* tetragonal SnSi11 (space group P-4m2): PET-OMat-S (machine-learned potential) elastic stiffness coefficient c44 63.16 GPa, Poisson's ratio from the Hill-averaged bulk and shear moduli 0.228, Vickers hardness predicted by an empirical model 8.091 GPa, longitudinal wave speed c_L in a polycrystal 7.430 km s⁻¹, speed of sound (shear waves, polycrystal) 4.411 km s⁻¹, Debye temperature derived from elastic moduli 523.1 K
* tetragonal Ti8Fe3Ni (space group P422): PET-OMat-S (machine-learned potential) elastic stiffness coefficient c44 21.22 GPa, Poisson's ratio from the Hill-averaged bulk and shear moduli 0.453
* hexagonal Ti3AgN2 (space group P63/mmc): PBEsol elastic stiffness coefficient c44 48.14 GPa, Poisson's ratio from the Hill-averaged bulk and shear moduli 0.311, longitudinal wave speed c_L in a polycrystal 6.655 km s⁻¹, speed of sound (shear waves, polycrystal) 3.487 km s⁻¹, Debye temperature derived from elastic moduli 507.8 K
* tetragonal Mo7Ag (space group P4/mmm): MACE-MPA-0 (machine-learned potential) elastic stiffness coefficient c44 70.37 GPa, Poisson's ratio from the Hill-averaged bulk and shear moduli 0.365, longitudinal wave speed c_L in a polycrystal 5.699 km s⁻¹, speed of sound (shear waves, polycrystal) 2.630 km s⁻¹, Debye temperature derived from elastic moduli 349.9 K
* Cd5HgS2Te4 (space group P3m1): PET-OMat-S (machine-learned potential) elastic stiffness coefficient c44 12.12 GPa, Poisson's ratio from the Hill-averaged bulk and shear moduli 0.341, longitudinal wave speed c_L in a polycrystal 3.152 km s⁻¹, speed of sound (shear waves, polycrystal) 1.548 km s⁻¹, Debye temperature derived from elastic moduli 161.5 K
* tetragonal MnSnAl (space group P42/mmc): SevenNet-l3i5 (machine-learned potential) elastic stiffness coefficient c44 33.02 GPa, Poisson's ratio from the Hill-averaged bulk and shear moduli 0.300, longitudinal wave speed c_L in a polycrystal 4.556 km s⁻¹, speed of sound (shear waves, polycrystal) 2.435 km s⁻¹, Debye temperature derived from elastic moduli 306.8 K
* tetragonal Sc3Mn2Pd (space group P4/mmm): SevenNet-0 (machine-learned potential) (remark: doubtful: it relaxed to a cell whose proportions differ from the given one's by over 8%) elastic stiffness coefficient c44 22.03 GPa, Poisson's ratio from the Hill-averaged bulk and shear moduli 0.379, longitudinal wave speed c_L in a polycrystal 4.442 km s⁻¹, speed of sound (shear waves, polycrystal) 1.961 km s⁻¹, Debye temperature derived from elastic moduli 255.8 K
* tetragonal Cs2FeGeTe4 (space group I-42m): PET-OMat-S (machine-learned potential) elastic stiffness coefficient c44 6.25 GPa, highest zone-center phonon frequency of the computed cell 246.9 cm^-1, Poisson's ratio from the Hill-averaged bulk and shear moduli 0.188, longitudinal wave speed c_L in a polycrystal 2.430 km s⁻¹, speed of sound (shear waves, polycrystal) 1.507 km s⁻¹, Debye temperature derived from elastic moduli 145.2 K
* W2Pt (space group I4/mcm): EAM (force field) elastic stiffness coefficient c44 153.3 GPa, Poisson's ratio from the Hill-averaged bulk and shear moduli 0.343, longitudinal wave speed c_L in a polycrystal 5.025 km s⁻¹, speed of sound (shear waves, polycrystal) 2.458 km s⁻¹, Debye temperature derived from elastic moduli 326.5 K
* hexagonal PtAg3 (space group P63/mmc): EAM (force field) elastic stiffness coefficient c44 30.82 GPa, Poisson's ratio from the Hill-averaged bulk and shear moduli 0.360, longitudinal wave speed c_L in a polycrystal 3.790 km s⁻¹, speed of sound (shear waves, polycrystal) 1.771 km s⁻¹, Debye temperature derived from elastic moduli 235.3 K
* ZrRhNiGa (space group F-43m): PBEsol elastic stiffness coefficient c44 47.86 GPa, Poisson's ratio from the Hill-averaged bulk and shear moduli 0.445
* tetragonal Ti4ZrCu (space group P4/mmm): SevenNet-l3i5 (machine-learned potential) (remark: doubtful: it relaxed to a cell whose proportions differ from the given one's by over 8%) elastic stiffness coefficient c44 28.25 GPa, Poisson's ratio from the Hill-averaged bulk and shear moduli 0.429, longitudinal wave speed c_L in a polycrystal 4.873 km s⁻¹, speed of sound (shear waves, polycrystal) 1.719 km s⁻¹, Debye temperature derived from elastic moduli 224.3 K
* tetragonal AgTaW2Mo4 (space group P4/mmm): EAM (force field) elastic stiffness coefficient c44 111.2 GPa, Poisson's ratio from the Hill-averaged bulk and shear moduli 0.311, longitudinal wave speed c_L in a polycrystal 5.385 km s⁻¹, speed of sound (shear waves, polycrystal) 2.821 km s⁻¹, Debye temperature derived from elastic moduli 370.5 K
* tetragonal YRu2GeSi (space group I4mm): HSE06 elastic stiffness coefficient c44 68.57 GPa, Poisson's ratio from the Hill-averaged bulk and shear moduli 0.273, longitudinal wave speed c_L in a polycrystal 5.890 km s⁻¹, speed of sound (shear waves, polycrystal) 3.292 km s⁻¹, Debye temperature derived from elastic moduli 425.0 K
* tetragonal Ta2W2Cu (space group I4/mmm): EAM (force field) elastic stiffness coefficient c44 106.3 GPa, Poisson's ratio from the Hill-averaged bulk and shear moduli 0.297, longitudinal wave speed c_L in a polycrystal 4.257 km s⁻¹, speed of sound (shear waves, polycrystal) 2.288 km s⁻¹, Debye temperature derived from elastic moduli 302.8 K
* tetragonal Ti4IrAu (space group P4/mmm): PBEsol elastic stiffness coefficient c44 107.2 GPa, Poisson's ratio from the Hill-averaged bulk and shear moduli 0.310, longitudinal wave speed c_L in a polycrystal 5.106 km s⁻¹, speed of sound (shear waves, polycrystal) 2.681 km s⁻¹, Debye temperature derived from elastic moduli 355.9 K